Compound	Space group	System	Theory	Remark	Result
Ba7Bi(BO3)6	R-3	-	r2SCAN shifted to the HSE06 gap	-	calculated absorption onset relative to the band gap 0.08 eV; threshold energy for direct absorption of 10 per micrometer 1.68 eV; direct absorption coefficient at 589 nm 9.8 per μm; limiting efficiency of a 0.5-micrometre-thick solar cell based on the direct absorption spectrum 16.7 %
Ag3(PF6)F2	C222	-	r2SCAN + SOC	The holes are so heavy that they may hop rather than move in bands, which the calculation assumes	900 K conductivity-to-relaxation-time ratio (undoped) 0.00018 ×10¹⁸ per Ω m s
ZrPd2Au	Pmmn	-	DFT (r2SCAN)	-	V_zz(Au) 25.6 ×10²¹ V/m²; asymmetry parameter of the electric field gradient at Au 0.34; magnitude of C_Q(Au) 339 MHz; highest nuclear quadrupole resonance frequency of gold 173 MHz
Sc3FeAu2	P4/mmm	Mössbauer signal from 197Au nuclei	DFT (r2SCAN)	-	nuclear quadrupole splitting of Au -1.02 mm/s; V_zz(Au) -9.64 ×10²¹ V/m²; asymmetry parameter of the electric field gradient at Au 0.00
Y3RuIr2	P-3m1	-	DFT (r2SCAN)	-	V_zz(Ir) 0.04 ×10²¹ V/m²
ordered GeTe0.75Se0.25	R3m	F-for-Te substitution	hybrid DFT (HSE06)	-	(0/-) CTL above the VBM 0.00 eV; (0/-) CTL below the CBM 0.48 eV
Cu2Au2Zn3	R-3m	-	DFT (r2SCAN)	-	magnitude of C_Q(Au) 37.2 MHz; highest nuclear quadrupole resonance frequency of gold 18.6 MHz
Cr2MnAl	Immm	-	DFT (r2SCAN)	elastically unstable	C44 -18.4 GPa
Sc9Sn3N2	P-3m1	-	DFT (r2SCAN)	-	number of interstitial electrons per formula unit 0.12
NbPdAu	I4mm	-	DFT (r2SCAN)	-	V_zz(Nb) -0.28 ×10²¹ V/m²; magnitude of C_Q(Nb) 2.18 MHz; highest nuclear quadrupole resonance frequency of niobium 0.363 MHz
CaMgPtSn	Cmc21	-	DFT (r2SCAN)	-	V_zz(Pt) 26.8 ×10²¹ V/m²; asymmetry parameter of the electric field gradient at Pt 0.04
a-TiO2	-	interstitial H	hybrid DFT (HSE06)	this method failed its lab check; a learned potential made the glass; the carrier often lies away from the defect	σ[ε(0/-1)] over sites, level referenced to the VBM 0.18 eV; σ[ε(+1/-1)] over sites, level referenced to the VBM 0.12 eV